{"formula": "interfacial carbon impurity on germanium lattice sites, NiGe(010) on Ge(001)", "case": "sheet concentration of 1.55×10¹⁴ atoms/cm²", "xc": "r²SCAN", "remark": "an idealized interface; this method failed its lab check", "relative energy (Ge site in the 2nd atomic layer of NiGe vs. main interface site) [eV]": 0.27, "energy for Ge-site substitution in the NiGe interior with respect to the main interfacial site [eV]": 0.99, "energy for Ni-site substitution in the NiGe interior with respect to the main interfacial site [eV]": 0.98}
{"formula": "hexagonal SrAg₅(0001)/rhombohedral La₄Ti₃O₁₂(0001) junction", "xc": "r2SCAN+rVV10", "remark": "this method failed a lab check: work of separation", "work of interfacial separation [J m⁻²]": 1.35}
{"formula": "ScCu₂Ga/Ga₂AsP(110) interface", "xc": "r²SCAN", "interfacial energy γ [J m⁻²]": 0.14}
{"formula": "Au₂Ga/GaAs(110) interface", "xc": "r²SCAN", "interfacial energy γ [J m⁻²]": 0.41}
{"formula": "orthorhombic YSi(001)/tetragonal KAgO(110) junction", "xc": "r2SCAN+rVV10", "remark": "this method failed a lab check: work of separation", "work of interfacial separation [J m⁻²]": 1.24}
{"formula": "interfacial Sb_As in TiN(001)/In₀.₅Ga₀.₅As(001)", "case": "sheet concentration of 1.44×10¹⁴ atoms/cm²", "xc": "r²SCAN", "remark": "the Fermi level reaches a band edge; an idealized interface; this method failed its lab check on Si and Ge", "electron barrier height [eV]": -0.24, "barrier height for hole injection from the contact [eV]": 0.53}
{"formula": "cubic NaH(100)/orthorhombic AlGaN₂(100) [wurtzite (11-20)]", "xc": "r2SCAN+rVV10 with HSE06 band edges", "ΔEv (film relative to the substrate) [eV]": -1.64, "ΔEc (film relative to the substrate) [eV]": -1.13}
{"formula": "VH₂/GaAs(100) interface", "xc": "r2SCAN with HSE06 band edges", "remark": "this method failed its lab check", "barrier height ΦBn [eV]": 0.41, "barrier height ΦBp [eV]": 0.82}
{"formula": "Sc3Si5 on Si(001), with segregated Se", "xc": "r²SCAN", "interfacial energy γ [J m⁻²]": 0.68}
{"formula": "orthorhombic PtGe(101)/tetragonal SrS₂(112) junction", "xc": "r2SCAN+rVV10", "remark": "this method failed a lab check: work of separation", "work of interfacial separation [J m⁻²]": 1.12}
{"formula": "cubic GaP(110)/cubic Ge(110)", "xc": "r2SCAN+rVV10 with dielectric-dependent hybrid r2SCAN band edges", "ΔEv (film relative to the substrate) [eV]": -1.13, "experiment": "the interface of Ge with GaP: valence band offset = 0.8 eV (Ge's edge is the higher, (110) face, amorphous Ge on GaP(110), photoemission)"}
{"formula": "HfSn/β-Ga₂O₃(100) interface", "xc": "r²SCAN", "interfacial energy γ [J m⁻²]": -2.70}
{"formula": "Ag(111) on Ga-ended Ti2GaC(0001) (211 MAX structure)", "xc": "r2SCAN+rVV10", "work of separation (WoS) [J m⁻²]": 2.26, "metal–substrate work of adhesion Wa (not exceeding 2σ_metal) [J m⁻²]": 2.26, "contact angle (CA) [degrees]": 35, "separation between the metal and substrate slabs [Å]": 2.19}
{"formula": "LaPd₃/diamond(111) interface", "xc": "r2SCAN with HSE06 band edges", "remark": "this method failed its lab check", "barrier height ΦBn [eV]": 3.82, "barrier height ΦBp [eV]": 1.48}
{"formula": "hexagonal ZrNi₃(0001)/rhombohedral LaAlO₃(0001) junction", "xc": "r2SCAN+rVV10", "closest atomic contact across the interface [Å]": 2.08, "interfacial dipole [eV]": 2.25}
{"formula": "tetragonal HfSiS(001)/trigonal PbSb₂O₆(101̄2) junction", "xc": "r2SCAN+rVV10", "remark": "this method failed a lab check: work of separation", "work of interfacial separation [J m⁻²]": 0.64}
{"formula": "film of amorphous Si₀.₇Y₀.₃O₁.₁₃N₀.₄₈ on GaN", "xc": "dielectric-dependent PBE0", "remark": "a learned potential made the glass", "computed Eg,ins [eV]": 6.253}
{"formula": "Pm-3m NiAl(111) on C2/m AlNbO4(001)", "xc": "r2SCAN+rVV10 with HSE06 band edges", "remark": "this method failed a lab check: a barrier's change between two metals on one substrate", "barrier height ΦBn [eV]": 0.34, "barrier height ΦBp [eV]": 4.78}
{"formula": "film of amorphous HfO₁.₇₁N₀.₁₉ on Si", "xc": "dielectric-dependent PBE0", "remark": "a learned potential made the glass; this method failed its lab check", "computed Eg,ins [eV]": 5.297}
{"formula": "NbRh₃/SiGe(100) interface", "xc": "r²SCAN", "interfacial energy γ [J m⁻²]": -0.41}
{"formula": "ScPd₂Ga/Si(100) interface", "xc": "r2SCAN with HSE06 band edges", "remark": "this method failed its lab check", "barrier height ΦBn [eV]": 0.36, "barrier height ΦBp [eV]": 0.76}
{"formula": "cubic Si(100)/tetragonal BaWO₄(001)", "xc": "r2SCAN+rVV10 with HSE06 band edges", "ΔEv (film relative to the substrate) [eV]": 4.31, "ΔEc (film relative to the substrate) [eV]": -0.79}
{"formula": "monoclinic Li₃TaO₄(001)/tetragonal MgGeAs₂(001)", "xc": "r2SCAN+rVV10 with HSE06 band edges", "ΔEv (film relative to the substrate) [eV]": -4.23, "ΔEc (film relative to the substrate) [eV]": 0.41}
{"formula": "film of LuTa on amorphous Al₂O₃", "xc": "r²SCAN", "remark": "a learned potential made the glass; this method failed a lab check: effective work function on HfO₂", "effective work function [eV]": 3.565}